At the r²SCAN+rVV10 level, one CH4 molecule in non-crystalline SiO2 (at rest in the lowest-energy site of one cell, centered 3.01 Å from the nearest atom of the pristine glass, shortest contact H–O 2.68 Å) (remark: a learned potential made the glass) shows a molecular Bader charge of 0.00 e, a max. bond length (molecule) of 1.092 Å, a greatest distance moved by any atom of the glass of 0.07 Å and a strain energy of the glass network of 0.01 eV.

According to r²SCAN+rVV10, one N2 molecule in porous OSG (SiCOH) with CH3/Si = 2/3 (Si27C18O45H54 cell) (at rest in the lowest-energy site of one cell, centered 2.84 Å from the nearest atom of the pristine glass, shortest contact N–H 2.73 Å) (remark: the glass is a bond-switching model) has a molecular Bader charge of 0.00 e, an intramolecular bond length of 1.112 Å, a greatest distance moved by any atom of the glass of 0.20 Å and a strain energy of the glass network of 0.00 eV.